Calculated properties

LiBiCl$_6$ in R$\bar{3}$, zinc atom occupying a lithium lattice site ($\mathrm{Zn_{Li}}$), 1-in-4 replacement by PBE → computed widest gap near the Fermi level 2.740 eV, computed gap between filled and empty levels 0.000 eV
ordered In$_{0.5}$Ga$_{0.5}$ in Pm$\bar{3}$m by PET-OMat-S (machine-learned potential) → formation energy 0.05 eV per atom
Sc$_3$AlGa$_2$N$_6$ in C2/m by PBE → longitudinal speed of sound in a polycrystal 8.306 km/s, transverse speed of sound in a polycrystal 4.623 km/s, elastic Debye temperature 701.4 K
MnFeB8 in P2/m by LDA → largest spin moment on one atom 0.478 μB
zinc-blende CuCl in F-43m, (110) surface, 5.6 Å film by PET-OMAD-S+D3(BJ) (machine-learned potential) → surface energy 0.22 J/m²
indium monoselenide in Pnnm by PET-MAD-S 1.6 (machine-learned potential) → volume 27.6 Å³ per atom
cadmium germanium nitride (11$\bar{2}$0) in P3m1, 4.9 Å thick layer by PBEsol → computed smallest direct gap 0.264 eV
CdZn$_2$SeTe$_2$ in P3m1 by PET-MAD-S 1.6 (machine-learned potential) (remark: without LO-TO splitting) → highest zone-center phonon frequency 213 cm⁻¹